r2SCAN meta-GGA predicts that CrAuS2 (R-3m) (+2% biaxial strain in (10-10), no Poisson relaxation) has a net magnetic moment μ of 0.00 μB/atom. DFT (PBEsol) predicts that rutile MoO2 (P42/mnm) (+1.2% shear strain between [110] and [001]) has an electronic density of states near the Fermi level (within about 0.2 eV) of 0.546 states/eV per atom, an electron spin polarization in an energy window around EF of 36.17 %, a max. atomic spin moment ms of 1.198 Bohr magnetons, a strain energy of 0.502 meV/atom and a stress in shear of 1.190 GPa.